DFT results

HSEsol run on tetragonal Tl2ZnSnSe4 (space group I-4) finished: calculated band gap = 2.15 eV